First-principles data

Calculations on cobalt at the iron position (next to 8 Fe) in rhombohedral Fe$_6$Si (R-3m) (site fraction 1/24) with PBEsol yield a substitutional energy of 0.1 eV.
With r2SCAN+rVV10, we obtain for Ti substituting for Hf (site 1 of 2) in Hf2TaNb3N6 (P3m1) (1 in 8) a substitutional energy of -0.2 eV.
With r2SCAN+rVV10, we obtain for lead at the indium position in tetragonal ordered HfIrCoIn$_{0.5}$Ga$_{0.5}$ (P-4m2) (site fraction 1/4) (remark: doubtful: it includes the strain energy of another functional's geometry) a substitutional energy of 1.2 eV.
With PET-OMat-S (machine-learned potential), we obtain for niobium at the tantalum position (next to 5 Ta and 3 W) in rhombohedral Ta$_4$W$_3$ (R-3m) (site fraction 1/16) a substitutional energy of 0.0 eV.
With r2SCAN, we obtain for antimony at the tin position in orthorhombic In$_2$SnTeO$_8$ (Cmmm) (site fraction 1/4) (remark: doubtful) a substitutional energy of 1.3 eV.
With SevenNet-l3i5 (machine-learned potential), we obtain for indium at the niobium position in Heusler NbCo$_2$Al (Fm-3m) (site fraction 1/8) a substitutional energy of 0.9 eV.
Calculations on copper at the silver position in chalcopyrite AgGaSe$_2$ (site fraction 1/10) with HSE06 yield a substitutional energy of -0.1 eV.
Calculations on Zr substituting for Hf in HfTi4N5 (I4/mmm) (1 in 5) with r2SCAN yield a substitutional energy of 0.1 eV.
With HSE06+D3(BJ), we obtain for bismuth at the tellurium position (site 2 of 2) in monoclinic Pt$_3$SSe$_3$Te$_2$ (Cm) (site fraction 1/12) a substitutional energy of 0.1 eV.
With MS2, we obtain for titanium at the iridium position in cubic K$_2$NaIrH$_6$ (Fm-3m) (site fraction 1/4) (remark: doubtful: it includes the strain energy of another functional's geometry) a substitutional energy of 1.4 eV.
With LDA, we obtain for scandium at the cadmium position in cinnabar CdTe (site fraction 1/12) (remark: doubtful: it includes the strain energy of another functional's geometry) a substitutional energy of -0.9 eV.
With LDA, we obtain for Cd substituting for In (next to 3 Ag and 9 In) in Ag3In4Sn (P3m1) (1 in 16) (remark: doubtful: it includes the strain energy of another functional's geometry) a substitutional energy of 0.0 eV.
Calculations on Li substituting for Ga (14-fold site) in ScCoGa3 (Pm-3m) (1 in 18) with rVV10 yield a substitutional energy of -0.4 eV.
With LDA, we obtain for Ta substituting for Sc in BaSc2S3 (P-3m1) (1 in 8) (remark: doubtful: it includes the strain energy of another functional's geometry) a substitutional energy of 3.1 eV.
Calculations on Re substituting for Zn in InGaZnO4 (R3m) (1 in 4) with LDA (remark: doubtful: it includes the strain energy of another functional's geometry) yield a substitutional energy of 5.1 eV.
With SOGGA11, we obtain for potassium at the cesium position (site 1 of 2) in rhombohedral Cs$_3$RhF$_6$ (R-3) (site fraction 1/9) (remark: doubtful) a substitutional energy of -0.2 eV.
Calculations on V substituting for Ge in Sc5Ge3 (P63/mcm) (1 in 12) with r2SCAN yield a substitutional energy of 3.5 eV.
With r2SCAN+SOC, we obtain for copper at the tin position in rhombohedral ordered Sn$_{0.25}$Ge$_{0.75}$Se$_{0.75}$Te$_{0.25}$ (R3m) (site fraction 1/4) (remark: doubtful: it includes the strain energy of another functional's geometry) a substitutional energy of 0.4 eV.
Calculations on indium at the gold position in orthorhombic Sr$_5$Au$_2$Ag (Fmmm) (site fraction 1/8) with HSE06 yield a substitutional energy of 0.9 eV.
With rVV10, we obtain for aluminum at the tin position (site 1 of 2) in trigonal HfSn$_2$Pt$_2$S$_{10}$ (P3m1) (site fraction 1/6) a substitutional energy of -1.1 eV.
With r2SCAN, we obtain for germanium at the antimony position (site 5 of 5) in rhombohedral ordered In$_{0.25}$Al$_{0.75}$As$_{0.375}$Sb$_{0.625}$ (R3m) (site fraction 1/15) a substitutional energy of 1.0 eV.
With PBEsol, we obtain for indium at the cadmium position in orthorhombic CsMg$_2$Cd$_2$As$_3$ (Pmmm) (site fraction 1/8) (remark: doubtful) a substitutional energy of 0.5 eV.
Calculations on N substituting for O in Ba2ScAsO6 (Fm-3m) (1 in 24) with PBEsol yield a substitutional energy of 5.1 eV.
Calculations on indium at the zirconium position in beta-ZrSi (site fraction 1/12) with HSE06 yield a substitutional energy of 4.3 eV.
With r2SCAN+D3(BJ), we obtain for copper at the cadmium position (site 3 of 3) in rhombohedral MgCd$_5$S$_6$ (R3) (site fraction 1/20) a substitutional energy of 2.0 eV.
With r2SCAN, we obtain for sodium at the hafnium position in hexagonal ordered Hf$_{0.5}$Ti$_{0.5}$As$_{0.5}$P$_{0.5}$ (P-6m2) (site fraction 1/8) a substitutional energy of 2.4 eV.
Calculations on vanadium at the hafnium position in rhombohedral Al$_4$Hf$_2$NbC$_6$ (R-3m) (site fraction 1/8) with BEEF-vdW (remark: doubtful: it includes the strain energy of another functional's geometry) yield a substitutional energy of 2.1 eV.
With BLYP, we obtain for iodine at the tellurium position in tetragonal MgCu$_2$SnTe$_4$ (P-42m) (site fraction 1/16) (remark: doubtful: it includes the strain energy of another functional's geometry) a substitutional energy of -0.1 eV.
Calculations on selenium at the oxygen position (site 3 of 3) in brownmillerite Ca$_2$Al$_2$O$_5$ (site fraction 1/20) with r2SCAN yield a substitutional energy of 4.7 eV.
Calculations on gallium at the aluminum position in monoclinic Ba$_2$CaPt$_7$Al$_2$ (C2/m) (site fraction 1/6) with r2SCAN+SOC (remark: doubtful: it includes the strain energy of another functional's geometry) yield a substitutional energy of 0.6 eV.
Calculations on Mn substituting for Fe in NaFeS2O8 (C2/m) (1 in 4) with HSE06 (remark: not the ground state) yield a substitutional energy of -0.1 eV.
With SCAN, we obtain for Ge substituting for Bi in LiBi (P4/mmm) (1 in 16) (remark: doubtful: it includes the strain energy of another functional's geometry) a substitutional energy of 0.7 eV.